In-Ga-Mg-O glass (cation ratio In:Ga:Mg = 61:21:18)
functional: DFT (r2SCAN)
remark: a learned potential made the glass
static dielectric constant: 13.9